PdZr6N4 [Cmcm] by r²SCAN -> CIELAB lightness L* 81, redness (a*) -1, b* (CIELAB color) 9, colour coordinate C* (CIELAB) 9